Calculated properties

freestanding (100)-oriented film of rocksalt AlN (Fm-3m, 6 cation layers thick), bare surfaces | r²SCAN+rVV10 (remark: not checked against measurements) | avg. bond length of surface N (CN = 5): 2.02 Å | mean Bader charge of 5-coordinate nitrogen at the surface: -2.43 e